{"formula": "a-Ta2O5 (4.7 OH/nm²)", "case": "(2,4-dimethylpentadienyl)(ethylcyclopentadienyl)ruthenium adsorbed, surface cell area 1.27 nm², p = 10 Pa", "xc": "transition-state theory on r2SCAN+rVV10", "remark": "not checked against measurements; one patch of a glass that a learned potential made; the slab has a lower form", "log10 of the equilibrium fractional coverage by the intact molecule at 250 °C, ignoring reactions": -1.7}
{"formula": "model 2 of the SiO2/Si(001) interface", "case": "Si atom (bonded to 1 O at 1.61 Å, 1 Cl at 2.26 Å and 2 Si at 2.39 to 2.40 Å; bonded to the added Cl; 1.5 Å into the Si from the interface) at a regular Si-Si bond with added Cl (charge +1; 1.5 Å into the Si from the interface) in a stack", "xc": "HSE06 ΔSCF", "remark": "atoms' shifts narrowly missed their lab check; one small model of the interface; the named bond stays whole, and another breaks; the frozen core made Si's shifts 12% too large in test molecules", "Si 2p BE shift vs. the same atom without the defect [eV]": 0.83}
{"formula": "molecular O2 interstitial defect in a-Ga2O3", "case": "void-adjacent site where it sits as triplet O2 in charge state 0, neither O bonded to a metal, EF at the CBM, relative to O2 gas", "xc": "HISS", "remark": "a learned potential made the glass; not checked against measurements, and a related check on crystals missed; without dispersion; one site in one model", "formation energy of the defect in the 0 charge state [eV]": 1.67, "formation energy of the defect in the -1 charge state [eV]": 0.25, "formation energy of the defect in the -2 charge state [eV]": -1.83}
{"formula": "H interstitial near the amorphous Al2O3/bixbyite In2O3(001) interface", "case": "4.9 Å from interface 2 in a-Al2O3, bonded to 1 O for q = +1 and to 2 Al for q = -1", "xc": "HSE06", "remark": "one site in one model; one charge is only metastable; this method missed its lab check", "(+1/-1) charge transition level above the VBM of amorphous Al2O3 [eV]": 3.71, "Ec − E(+1/-1), amorphous Al2O3 [eV]": 1.73}
{"formula": "SiF4 on W(110) with one threefold-hollow O per two surface W atoms in a (2×1) arrangement", "case": "intact molecule, surface coverage 0.88 nm^-2", "xc": "r2SCAN+rVV10", "min. nonbonded d(Si···O), Si in adsorbate, O in surface [Å]": 2.88, "largest Δr(Si–F) upon adsorption [Å]": 0.007}
{"formula": "reaction Ru(tmm)* → Ru(CH2C(CH)CH2)* + H* on Al-terminated RuAl(100)", "case": "tmm: trimethylenemethane", "xc": "rev-vdW-DF2", "remark": "this method puts whole depositions too far uphill", "surface reaction energy ΔE, each adsorbate in its own cell [eV]": 0.76}
{"formula": "surface reaction SiH2OCH(CH2N(CH3)2)(CH3)(ads) → dmap(ads) + SiH2(ads) on Cu(111)", "case": "dmap: 1-dimethylamino-2-propoxide", "xc": "RPBE//rev-vdW-DF2", "remark": "not checked against measurements", "surface reaction energy ΔE, each adsorbate in its own cell [eV]": 0.90}
{"formula": "SiF3I(ads) on the mixed Si–Ti termination of C54-TiSi2(131) (unit cell edges a < b < c)", "xc": "detailed balance with unit sticking on r2SCAN+rVV10//rev-vdW-DF2", "remark": "the same calculation in rev-vdW-DF2 missed its lab check on binding energies", "log10 of the desorption rate constant in s⁻¹ at 200 °C": 6.9, "log10 of the desorption rate constant in s⁻¹ at 300 °C": 8.4, "log10 of the desorption rate constant in s⁻¹ at 400 °C": 9.5}